Calculations on HfNiGa₂ in Cmcm, No. 63 with HSE06 yield a formation energy of -0.60 eV per atom.
With LDA, we obtain for Hf5SSe4Te5 in P3m1 (remark: doubtful: it includes the strain energy of another functional's geometry) a formation energy of -1.11 eV per atom.
Calculations on BaSrZr₂O₆ in Pmm2, No. 25 with SevenNet-l3i5+D3(BJ) (machine-learned potential) yield a formation energy of -3.30 eV per atom.
Calculations on CrPt9Cu2 in P4/mmm with HSE06 (remark: doubtful: it includes the strain energy of another functional's geometry) yield a formation energy of -0.23 eV per atom.
Calculations on LiZrCoPb in P4₂22, No. 93 with HSE06 (remark: doubtful: it includes the strain energy of another functional's geometry) yield a formation energy of -0.17 eV per atom.
With r²SCAN, we obtain for Sr₂CoPd₃Ge₄ in P4̄m2, No. 115 a formation energy of -0.60 eV per atom.
With r²SCAN, we obtain for Sr₄GeSeI₂ in P2/m, No. 10 a formation energy of -1.66 eV per atom.
With SevenNet-l3i5 (machine-learned potential), we obtain for Y2IrZn in P4/mmm a formation energy of -0.68 eV per atom.
Calculations on Pt₅PdSe₁₂ in C2/m, No. 12 with PET-MAD-S 1.6 (machine-learned potential) (remark: doubtful: it includes the strain energy of another functional's geometry) yield a formation energy of -0.43 eV per atom.
With SevenNet-l3i5 (machine-learned potential), we obtain for Mn₃Mg₃Se₂Te₄ in Cm, No. 8 a formation energy of -0.60 eV per atom.
With MACE-MPA-0 (machine-learned potential), we obtain for Lu₂TaN₃O in Immm, No. 71 a formation energy of -1.75 eV per atom.
Calculations on Ag₂CdGeSe₃Te in Cm, No. 8 with SOGGA yield a formation energy of -0.18 eV per atom.
Calculations on GaSnBi₂ in Fm3̄m, No. 225 with r²SCAN yield a formation energy of 0.26 eV per atom.
Calculations on CdGe2ZnO4 in Imm2 with rev-vdW-DF2 yield a formation energy of -1.11 eV per atom.
With r²SCAN, we obtain for Cu3GaTe4 in I-42m a formation energy of -0.22 eV per atom.
Calculations on WTa₄ in C2/m, No. 12 with MACE-MPA-0 (machine-learned potential) yield a formation energy of -0.03 eV per atom.
With LAK, we obtain for Ag2CaI4 in C2/m (remark: doubtful: it includes the strain energy of another functional's geometry) a formation energy of -1.15 eV per atom.
Calculations on Ti₆AlPb in P6̄m2, No. 187 with WC (remark: doubtful: it includes the strain energy of another functional's geometry) yield a formation energy of -0.16 eV per atom.
Calculations on Ba₂MnO₃ in P3̄m1, No. 164 with rMS-RPBEl (remark: doubtful: it includes the strain energy of another functional's geometry) yield a formation energy of -1.91 eV per atom.
Calculations on BaAu₄Bi₄ in I4/m, No. 87 with HSE06 yield a formation energy of -0.24 eV per atom.
With OFR2, we obtain for Sc3Au2Ga in P4/mmm a formation energy of -0.76 eV per atom.
With HSE06, we obtain for Li₂Ge₂S₃ in C2/m, No. 12 a formation energy of -0.68 eV per atom.
With r2SCAN+D3(BJ), we obtain for NbRe₃Se₆Te₂ in P3m1, No. 156 a formation energy of -0.27 eV per atom.
With r2SCAN+D3(BJ), we obtain for VTi₂Pt₂S₁₀ in P3̄m1, No. 164 a formation energy of -1.03 eV per atom.